With rev-vdW-DF2, we obtain for the reaction Ru(cyclo[CCHCHCHCH])(Cp)* → Ru(Cp)* + cyclo[CCHCHCHCH]* on Ru(10-15) (remark: this method puts whole depositions too far uphill) a reaction energy (each species adsorbed separately) of -0.94 eV.